Simulation summary

formula  case  method  remark  relative Gibbs energy of the pre-reactive complex (25 °C, separated reactants as zero) [kJ/mol]  ΔG‡(TS1) vs. separated reactants (Si–O formation, 25 °C) [kJ/mol]  ΔG for forming the first intermediate, an adduct, from the separate reactants at 25 °C [kJ/mol]  ΔG(separated reactants → transition state 2) for forming the Si–O bond at 25 °C [kJ/mol]  Gibbs free energy of the second intermediate (adduct) relative to the separated reactants at 25 °C [kJ/mol]  TS3 Gibbs energy vs. free reactants (2 H transfers, 25 °C) [kJ/mol]
H₃PO₄-mediated Si–O bond scission in the SiO₂ model cluster SiF₃-OSi(OH)₃ in water  2 additional explicit H₂O, etchant at 1 mol L⁻¹, associative reaction path  ωB97M-V/SMD//B3LYP-D4  this method missed its lab check  11.4  13.2  0.1  25.9  13.0  46.6